Task: estimate the DFT-r2SCAN result for La2Pt4SnSb3 (P-4m2).
Answer: mean interband ε″ (800–2500 nm) 23

Q: What does DFT-r2SCAN give for Au₄MgY₂Si₃ (No. 115)?
A: The mean interband ε″ (800–2500 nm) is 32.

Q: What does DFT-r2SCAN give for Al₂Au₃Pd₃ (No. 189)?
A: The mean interband ε″ (800–2500 nm) is 31.

Q: What does DFT-r2SCAN give for InRhLa (No. 189)?
A: The mean interband ε″ (800–2500 nm) is 39.

Q: What does DFT-r2SCAN give for Ag₃SeS (No. 12)?
A: The mean interband ε″ (800–2500 nm) is 6.7.

Q: What does DFT-r2SCAN give for Zn₆IrRu (No. 25)?
A: The mean interband ε″ (800–2500 nm) is 37.

Task: estimate the DFT-r2SCAN result for Mg2Pd5Al (Pbam).
Answer: mean interband ε″ (800–2500 nm) 39

Task: estimate the DFT-r2SCAN result for Y₈As₃PS₃ (No. 166).
Answer: mean interband ε″ (800–2500 nm) 16

Q: What does DFT-r2SCAN give for Ni3AgSi6 (R-3m)?
A: The mean interband ε″ (800–2500 nm) is 18.

Task: estimate the DFT-r2SCAN result for Rh₅NiTi₂ (No. 55).
Answer: mean interband ε″ (800–2500 nm) 45

Q: What does DFT-r2SCAN give for Al₄ZnFe₃ (No. 123)?
A: The mean interband ε″ (800–2500 nm) is 32.

Task: estimate the DFT-r2SCAN result for Sc2NbC2 (R-3m).
Answer: mean interband ε″ (800–2500 nm) 18